Q: What does M05-2X give for CuBC$_{4}$N$_{4}$ in P-43m?
A: The computed largest energy gap near the Fermi level is 8.318 eV and the computed E$_{gap}$ (HOMO-LUMO) is 8.318 eV.

Q: What does SevenNet-l3i5 (machine-learned potential) give for Mo substituting for Hf (12-fold site) in Hf5Te4 in I4/m (1 in 15)?
A: The energy of substitution is 0.8 eV.

Task: estimate the PET-OMat-S (machine-learned potential) result for a neutral Sb antisite on the In site (site 6 of 6) in In$_{6}$P$_{2}$AsSb$_{3}$ in Pm (24-atom cell, from the pure elements).
Answer: formation energy E$_{f}$ 1.2 eV

Task: estimate the LDA result for CaY$_{2}$Ag$_{6}$ in P6/mmm.
Answer: near-Fermi-level density of states (DOS, window half-width ≈ 0.2 eV) 0.616 states/eV per atom